GGA-PBEsol gives Si4C in #74 an average DOS within approximately ±0.2 eV of the Fermi level of 0.137 states/eV per atom.
EAM (force field) gives Fe8Co5Ni3 in #10 (+1.6% biaxial strain in the (001) plane) (remark: doubtful: it relaxed to a cell whose proportions differ from the given one's by over 8%) a V/N of 11.5 Å³/atom.
r²SCAN gives layered LiTiO2 in #166 (on the lattice of LiMoO2) an average DOS within approximately ±0.2 eV of the Fermi level of 0.303 states/eV per atom and an avg. Fermi velocity vF of 4.812 10⁵ m/s.
revTPSS gives rock-salt InN in #225 a Voigt–Reuss–Hill shear modulus of 104.2 GPa, an E_VRH of 261.5 GPa, an elastic tensor component C11 of 298.2 GPa, an elastic tensor component C12 of 117.7 GPa, an elastic tensor component C44 of 114.7 GPa and an isotropic Poisson ratio (VRH) of 0.255.